Simulation summary

F5LaMn (C2/c, #15) by DFT-HSE06 => sizes of the largest moments within atomic spheres (Mn) 4.22 μB
MoPd9V2 (P4/mmm, #123) by DFT-r2SCAN => resistivity times mean free path along worst axis 16.7 ×10⁻¹⁶ Ω m²
Hf6TaIn5 (Cmmm) by DFT-r2SCAN => electrons per atom (filled shells, In 5p) 2.3, band centre from the Fermi level (filled shells, In 5p) -2.93 eV
BaLa2O4 (Pnma) by r2SCAN + spin-orbit coupling => valence spin splitting 0.00 meV, valence spin splitting coefficient α 0.00 eV Å, conduction spin splitting 0.00 meV, conduction spin splitting coefficient α 0.00 eV Å
GaNiV (I4mm, #107) by DFT-r2SCAN => nearest neighbours (Ni–Ga) 2.48 Å, nearest neighbours (V–Ni) 2.56 Å
Br6Cs2LiSc (R-3m, #166) by r2SCAN+rVV10 => nearest neighbours (Sc–Br) 2.63 Å, nearest neighbours (Li–Br) 2.69 Å, nearest neighbours (Cs–Br) 3.79 Å
K4Fe2O5 (P21/c) by r2SCAN+U => hole mass (along b) 5.7 m_e, hole mass (at 19° from a) 11 m_e, hole mass (at 19° from the normal to the ab plane) 30 m_e
rock salt CeO by r2SCAN+U => plasma frequency 5.22 eV, rms Fermi velocity 6.04 ×10⁵ m/s, resistivity times mean free path 11.3 ×10⁻¹⁶ Ω m²